SrPd4Bi2, (001) film, thickness ≈ 11 Å, indices referred to the ordered cell, Sb substituted for the outermost Bi by N12 => E_vac − EF 3.59 eV
ramsdellite-type titanium dioxide, Rh incorporated on the Ti sublattice (RhTi), substitution level 1/8 by TM => M_tot per cell 0.998 μB, maximum local spin moment 0.595 μB